First-principles data

crystal; case; functional; remark; quadrupole coupling C_Q of ⁶⁷Zn [MHz]
amorphous InGaZnO4 of low density (5.53 g/cm³); "Zn atom (bonded to 3 O and 1 H; to 4 O without the defect; 1.76 Å from the defect) at an O vacancy holding two H (charge 0; as two H on metals; the missing O was bonded to 1 In and 2 Ga; nearest metals Ga at 1.6 Å, In at 2.2 Å, Ga at 2.5 Å, Zn at 2.9 Å and Ga at 3.6 Å)"; LAK on r2SCAN geometries; "such values missed their lab check; a learned potential made the glass; the sign means little, as η is near 1"; 12.9